formula  system  method  remark  result
w-Al0.75Sc0.25N:Ga with Ga at 16.7% of cation sites  (0001) layer under equibiaxial strain of +3%, one Al28Sc12Ga8N48 special quasi-random cell, domain-wall-free polarity inversion through the h-BN-like layered structure  r²SCAN  -  spontaneous polarization (half the charge switched along c) 101.8 μC/cm²
gaseous ZrF2(OH)2⁺  doublet, cation of: difluorodihydroxozirconium  ωB97X-D3(BJ)  -  Hirshfeld charge on the Zr atom 1.18 e; Hirshfeld charge on each F atom -0.22 e; least positive Hirshfeld charge on one hydroxo ligand -0.08 e; most positive Hirshfeld charge on one hydroxo ligand 0.33 e; Hirshfeld spin population on the Zr atom 0.01; Hirshfeld spin population on each F atom 0.00
amorphous MoO3 with an OH density of 4.1 nm⁻², as a model of native Mo oxide  bis(tert-butylimido)bis(dimethylamido)molybdenum adsorbed, 1.46 nm² surface unit cell  transition-state theory on r2SCAN+rVV10  not checked against measurements; an electron probably moves on adsorption; one patch of a glass that a learned potential made; the adsorbed molecule is an ion  Arrhenius activation energy of molecular desorption (250 °C) 1.52 eV; log10 of the prefactor of molecular desorption in s⁻¹ (250 °C) 19.8; log10 of the rate constant of molecular desorption in s⁻¹ (150 °C) 1.7; log10 of the rate constant of molecular desorption in s⁻¹ (250 °C) 5.2; log10 of the rate constant of molecular desorption in s⁻¹ (350 °C) 7.5; log10 of the rate constant of molecular desorption in s⁻¹ (450 °C) 9.1
the reaction Ta(NH3)Br3* → TaBr3* + NH3* on N-terminated ε-TaN(10-11)  -  rev-vdW-DF2  this method missed its lab check  activation barrier from the adsorbed reactant 0.89 eV